{"formula": "the reaction Mo(NH)I2* → MoNI2* + H* on Mo/N-terminated β-Mo2N(001)", "xc": "r²SCAN+rVV10//rev-vdW-DF2", "remark": "this method puts whole depositions too far uphill; the program warned about an electronic state", "ΔE_rxn (species adsorbed separately) [eV]": 0.01}
{"formula": "gas-phase dissociative ionization e⁻ + GeMe3(Me-amd) → GeMe2(Me-amd) + CH3⁺ + 2 e⁻", "case": "Me-amd: N,N'-dimethylacetamidinato", "xc": "r²SCAN-D4//ωB97X-D3(BJ)", "remark": "not checked against measurements", "thermochemical onset at 0 K [eV]": 13.25}
{"formula": "the reaction CH2CHCCH* + O* → CHCHCCH* + OH* on Rh(211)", "xc": "rev-vdW-DF2", "remark": "this method missed its lab check", "activation barrier with respect to the separately adsorbed reactants [eV]": 1.29}
{"formula": "α-trisilicon tetranitride", "case": "interstitial silver (Ag_i), growth conditions chosen to minimise the dopant's formation energy, Ag chemical potential 0 eV referenced to the element", "xc": "r²SCAN with HSE06 band edges", "remark": "a lower state may be missing; an unsure finite-size correction; not checked against measurements", "defect formation energy at the valence band maximum (q = -4) [eV]": 26.72, "defect formation energy at the valence band maximum (q = -5) [eV]": 32.97}
{"formula": "amorphous phase of In-Ga-Zn-O with 1:1:4 cation stoichiometry", "case": "O atom (bonded to 1 In, 1 Ga and 2 Zn; 3.11 Å from the defect) at an O vacancy holding one H (charge -1; as H on metal; the missing O was bonded to 1 In, 1 Ga and 1 Zn; nearest metals Ga at 2.0 Å, In at 2.1 Å, Zn at 2.4 Å, In at 3.2 Å and Zn at 3.5 Å)", "xc": "DFT (r2SCAN)", "remark": "not checked against measurements; a learned potential made the glass; it may ionize in a larger cell; metals trap two of the electrons, and in HSE06 such forms are almost never as stable as charge +1; without the cell's charged background, about 0.2 eV higher per unit of positive charge; with the core hole its sign may differ", "initial-state O 1s core-level shift (CLS) from the mean O binding energy in the defect-free film [eV]": -0.15, "initial-state chemical shift of the O 1s XPS binding energy from the same atom's defect-free value [eV]": -0.13}
{"formula": "a-SiN:H with 20 at.% H (Si44N62H26 model)", "case": "reaction Si-H + H2S → Si-SH + H2 of one molecule with one Si-H bond, one representative 1.48 Å bond, attacked Si coordinated by 2 H and 2 N, leaving H by 1 Si", "xc": "PBE0-D3(BJ) on r²SCAN+rVV10 geometries", "remark": "the glass is a bond-switching model", "computed supercell bandgap at the Γ point prior to insertion of the molecule [eV]": 5.71, "computed Γ-point electronic gap of the cell in the initial state (molecule in place, not yet reacted) [eV]": 5.66, "computed HOMO–LUMO gap of the transition-state cell at Γ [eV]": 5.27, "computed cell bandgap at the Γ point after the reaction [eV]": 5.27}
{"formula": "F-for-O substitution in amorphous In-Zn oxide with 2 In to every 1 Zn", "case": "at an O site with original bond lengths of 2.11, 2.14 and 2.16 Å (In–O) and 2.39 Å (Zn–O)", "xc": "DD-PBE0", "remark": "a learned potential made the glass; not checked against measurements; one site in one model; includes a lasting rearrangement of the glass", "(+1/−1) transition level below the conduction band [eV]": -0.79}
{"formula": "Ag adatom on a free-standing 1H-MoS2 monolayer with a single top-side S vacancy, biaxially stretched by 6%", "case": "at the first-order saddle point of the penetration path", "xc": "r²SCAN+rVV10", "deformation energy of the sheet [eV]": 2.29}
{"formula": "amorphous Ga-Zn-O with Ga:Zn = 1:5", "case": "Ga atom (neighbours O at 1.84, 1.86, 1.86 and 1.87 Å; nearest metal Zn at 3.00 Å; 4.69 Å from the defect) at an O vacancy (charge +1; the missing O was bonded to 1 Ga and 2 Zn; nearest metals Zn at 1.5 Å, Zn at 1.8 Å, Ga at 2.9 Å, Zn at 3.0 Å and Zn at 3.5 Å)", "xc": "DFT (r2SCAN)", "remark": "a learned potential made the glass; it may ionize in a larger cell; this form is never the stable one in HSE06", "s-orbital spin population in the atom's PAW sphere [electrons]": 0.009, "on-site p spin magnetisation within the PAW radius [electrons]": 0.009, "d component of the site-projected spin magnetisation (PAW sphere) [electrons]": 0.001}
{"formula": "CH3Cl adsorbed on Al-terminated Al3Ti(110)", "xc": "RPBE//rev-vdW-DF2", "remark": "the same calculation in rev-vdW-DF2 missed its lab check", "adsorption energy E_ads (negative = bound) [eV]": 0.04, "formation energy (gas-phase references: CH4, HCl, H2) [eV]": 0.98}
{"formula": "rutile germanium(IV) oxide", "sg": "P4_2/mnm", "case": "hafnium incorporated on the germanium sublattice (HfGe), neutral defects at 1e20 cm⁻³", "xc": "r²SCAN + T-matrix and Boltzmann transport", "remark": "this method missed its lab check", "mean phonon-defect scattering rate at 1.5 THz (force-constant perturbation only) [ns⁻¹]": 0.24, "mean phonon-defect scattering rate at 2 THz (force-constant perturbation only) [ns⁻¹]": 0.95, "mean phonon-defect scattering rate at 3 THz (force-constant perturbation only) [ns⁻¹]": 82, "mean phonon-defect scattering rate at 4 THz (force-constant perturbation only) [ns⁻¹]": 27, "mean phonon-defect scattering rate at 6 THz (force-constant perturbation only) [ns⁻¹]": 50, "mean phonon-defect scattering rate at 8 THz (force-constant perturbation only) [ns⁻¹]": 56}
{"formula": "gaseous Rh(Me-amd)2⁺", "case": "cation of: bis(N,N'-dimethylacetamidinato)rhodium", "xc": "ωB97M-V//ωB97X-D3(BJ)", "remark": "a ground state's spin is unsure; spin-contaminated", "multiplicity of the most stable spin state": 1}
{"formula": "amorphous InGaZnO4 with a low mass density of 4.75 g cm⁻³", "case": "Zn atom (neighbours O at 1.81, 1.91 and 1.94 Å; nearest metal Zn at 2.97 Å; 2.58 Å from the defect) at interstitial H (charge +1; as a hydroxyl; nearest metals Ga at 2.5 Å, Ga at 2.5 Å, Zn at 2.6 Å, In at 2.9 Å and In at 3.2 Å)", "xc": "HSE06 ΔSCF on r²SCAN geometries", "remark": "not checked against measurements; a learned potential made the glass; the structure isn't a minimum in HSE06; without the cell's charged background, about 0.2 eV higher per unit of positive charge", "Zn 2p core-level shift (CLS) from the mean Zn binding energy in the pristine film [eV]": 0.60}
{"formula": "clean m-ZrO2(-111)", "case": "Si atom (in ClH2Si; bonded to 2 H and Cl, and to O of the surface) of reacted SiH2Cl2 (split into ClH2Si (on O and Zr) and Cl (on Zr)), at a coverage of 0.75/nm²", "xc": "r²SCAN ΔSCF on r²SCAN+rVV10 geometries", "remark": "its lab check passed, but had no case like this; other products may be lower", "Si 2p3/2 XPS peak position on a binding-energy scale zeroed at the adsorbate-free surface's vacuum level and calibrated with one measured line [eV]": 107.26}
{"formula": "gaseous AcOtBu", "case": "name: tert-butyl acetate", "xc": "binary-encounter-Bethe (BEB) theory on Hartree-Fock orbitals with an ωB97M-V threshold", "remark": "not checked against measurements", "σ_ion (total, electron impact, 10 eV) [Å²]": 0.00646, "σ_ion (total, electron impact, 12 eV) [Å²]": 0.190, "σ_ion (total, electron impact, 15 eV) [Å²]": 1.01, "σ_ion (total, electron impact, 20 eV) [Å²]": 4.31, "σ_ion (total, electron impact, 30 eV) [Å²]": 10.0, "σ_ion (total, electron impact, 50 eV) [Å²]": 15.3}
{"formula": "H segregant at the Ta-terminated Mo(110)/WC-type TaN(0001) coincidence interface", "case": "area per solute 1.05 nm², supercell with 15:14 surface cells, rotation angle 0.4°, in-plane strains in TaN of 1.4% and -0.7%", "xc": "DFT (r2SCAN)", "remark": "this method missed its lab check; an idealized interface, with no sites tried inside the TaN; the host has moments that may be an artifact", "change in ideal work of separation per segregant atom, Rice-Wang thermodynamic model, segregant on the TaN fracture surface (negative if embrittling) [eV]": -1.25, "change in interfacial work of separation ΔW_sep per area, solute on the TaN side after fracture [J m-2]": -0.19}
{"formula": "Si–H bond-breaking reaction of the model silicon cluster Si(SiH3)2F-H with OH⁻ in water", "case": "3 additional explicit water molecules, 1 M etchant, associative mechanism", "xc": "B3LYP-D4/C-PCM", "remark": "this method missed its lab check", "rise in G at 25 °C evaluated between the same two points as the ωB97M-V barrier [kJ/mol]": 44.7}
{"formula": "copper (Cu)", "sg": "Fm-3m", "case": "pair of substitutional fluorine (replacing copper) and interstitial oxygen atoms, separated by 2.73 Å, 2 host atoms adjacent to both, 6 Cu around O, 108-site supercell", "xc": "DFT (r2SCAN)", "change in total relaxation volume on association of the two defects [Å³]": -0.1, "largest displacement among the host lattice atoms [angstrom]": 0.26, "Bader charge on F [e]": -0.76, "shortest F-Cu interatomic distance [angstrom]": 2.21, "off-center displacement of F [angstrom]": 0.50, "Bader charge on O [e]": -1.14}
{"formula": "amorphous phase of In-Ga-Zn-O with 3:1:1 cation stoichiometry", "case": "O atom (bonded to 2 In and 1 Ga at 1.83 to 2.12 Å), melt-quench model no. 3, without defects", "xc": "LAK on r²SCAN geometries", "remark": "such values missed their lab check; a learned potential made the glass", "C_Q(¹⁷O) [MHz]": 4.06}
{"formula": "polar Pca2₁ Hf0.5Zr0.5O2 containing Gd on 6.25% of cation sites together with compensating O-site vacancies on 1.56% of O sites", "case": "biaxially strained (-2%) (001) film, single Hf15Zr15Gd2O63 SQS, coherent polarization reversal by exchange of the polar and nonpolar spacer layers", "xc": "r²SCAN+rVV10", "remark": "4f levels left out", "V‡ per cation site [Å³]": 33.01, "computed band-gap energy (at the transition state) [eV]": 4.0}
{"formula": "amorphous SiO2 with 4.1 OH per 100 Å² of surface", "case": "reaction Ru(acac)2(CO)2 → Ru(acac)2(CO)* + CO (Ru(acac)2(CO)2 = bis(acetylacetonato)dicarbonylruthenium) at a full inhibitor layer of bis(dimethylamino)dimethylsilane (bound by SiMe2(NMe2)2 + H* → SiC4H12N* + C2H7N; 2.1 per nm²), less one molecule per cell,, surface cell area 1.45 nm², p = 10 Pa", "xc": "transition-state theory on ωB97M-V//r²SCAN+rVV10", "remark": "not checked against measurements; an unconfirmed saddle; one patch of a glass that a learned potential made; the reference layer relaxed to a lower form; the slab has a lower form; with estimated vibrations", "log10(k/s⁻¹) from the adsorbed state at 250 °C": -8.0}
{"formula": "an isolated pair of neutral O and Cd atoms", "case": "lowest electronic state found, positive if the Cd end is positive", "xc": "scalar-relativistic r²SCAN", "dipole at 1.8 Å internuclear separation [D]": 5.67, "dipole at 2 Å internuclear separation [D]": 2.40}
{"formula": "NiAl", "sg": "Pm-3m", "case": "free-standing 0.47 nm diameter [110] nanowire, 6 atoms per repeat, as Al3Ni3, 300 K, current along the wire", "xc": "RPBE on rescaled r²SCAN geometries", "remark": "not checked against measurements; functionals differ widely on its moments; its moments gain little, and may vanish with more k-points", "G_ball (ΔEF = -0.2 eV) [G₀]": 2.88, "G_ball (ΔEF = -0.1 eV) [G₀]": 2.33, "G_ball (ΔEF = +0.1 eV) [G₀]": 4.07, "G_ball (ΔEF = +0.2 eV) [G₀]": 4.13}
{"formula": "oxidation of the Si–H bond in the SiGe cluster model Si(GeH3)2(SiH3)–H by HO2⁻ in water", "case": "3 additional explicit water molecules, 1 M etchant, stepwise oxidation", "xc": "LC-ωPBE-D3(BJ)/SMD//B3LYP-D4", "remark": "this method missed its lab check; the change with temperature is unreliable", "decadic logarithm of the Eyring–Polanyi rate per bond in s⁻¹ at 80 °C with etchant at 1 mol dm⁻³": -6.7}
{"formula": "sinoite (disilicon dinitride oxide)", "case": "nitrogen antisite on the oxygen site (NO), +1 charge state, spin-1, near-Cs symmetry", "xc": "PBEsol on HSE06 geometries", "remark": "HSE06, which gave the structure, may spread the hole too far", "integrated spin density summed over all N sites [electrons]": 1.92, "integrated spin density summed over all O sites [electrons]": 0.07, "integrated spin density summed over all Si sites [electrons]": 0.01}
{"formula": "ScNi", "sg": "Pm-3m", "xc": "PBEsol + Boltzmann transport with electron-phonon scattering", "remark": "the same calculation in r2SCAN missed its lab check", "phonon-limited electrical resistivity at 295 K [μΩ cm]": 8.17, "EMFP at 295 K (ρλ product / phonon-limited resistivity) [nm]": 8.71}
{"formula": "La- and Mo-codoped o-HfO2 (Pca2₁), La at 12.5% and Mo at 6.25% of the cation sublattice", "case": "zero stress, one Hf26La4Mo2O64 special quasirandom structure (SQS)", "xc": "DFT-PBEsol", "remark": "not checked against measurements", "a-axis lattice parameter [angstrom]": 5.316, "unit-cell dimension along the b axis [angstrom]": 5.102, "c [angstrom]": 5.120}
{"formula": "gas-phase ion-pair formation e⁻ + ZrCl(NMe2)2 → Zr(NMe2)2⁺ + Cl⁻ + e⁻", "xc": "r²SCAN-D4//ωB97X-D3(BJ)", "remark": "not checked against measurements", "thermochemical onset at 0 K [eV]": 7.34}
{"formula": "amorphous phase of In-Ga-Zn-O with 1:3:6 cation stoichiometry", "case": "O atom (bonded to 1 In, 1 Ga and 1 Zn; 2.08 Å from the defect) at an O vacancy (charge +2; the missing O was bonded to 1 In, 1 Ga and 1 Zn; nearest metals Ga at 2.3 Å, Zn at 2.4 Å, In at 2.5 Å, Ga at 2.7 Å and Zn at 3.2 Å)", "xc": "DFT (r2SCAN)", "remark": "such values missed their lab check; a learned potential made the glass", "C_Q(¹⁷O) [MHz]": 5.18, "EFG tensor asymmetry": 0.34}
{"formula": "substrate-free alpha-Ga2O3 film (R-3c corundum) with (01-12) orientation and 8 layers of cations", "case": "indices for (a, b, c) = (5.0, 5.0, 13.4) Å, 1 HF(ads) per 27 Å² on each side", "xc": "LDA on r²SCAN+rVV10 geometries", "remark": "not checked against measurements; sensitive to the arrangement of H", "absolute vacuum-level difference between the two surfaces [eV]": 0.00}
{"formula": "reaction of HfCl4 with N2H4 to form Hf(NH2NH)Cl3 and HCl in the gas phase", "xc": "r²SCAN-D4//ωB97X-D3(BJ)", "remark": "the same calculation in ωB97M-V missed its lab check on activation energies; the saddle lies below the separated products", "enthalpy barrier at 298 K with respect to the free reactants on the singlet potential energy surface [kJ/mol]": 8.3}
{"formula": "reaction of adsorbed Al(CH3)3Cl with adsorbed MoOCl3 to form adsorbed Al(CH3)2Cl and MoO(CH3)Cl3 on Mo(321)", "xc": "harmonic transition-state theory on r²SCAN+rVV10//rev-vdW-DF2", "remark": "the same calculation in rev-vdW-DF2 missed its lab check on barriers; only an estimate, as no saddle converged; further bonds break past the saddle", "log10 of the forward rate constant in site⁻¹ s⁻¹ at 200 °C and unit coverages": 3.8, "log10 of the forward rate constant in site⁻¹ s⁻¹ at 300 °C and unit coverages": 5.5, "log10 of the forward rate constant in site⁻¹ s⁻¹ at 400 °C and unit coverages": 6.6, "log10 of the reverse rate coefficient in s⁻¹ per surface site at 300 °C, for unit coverages of the reacting species": 3.5}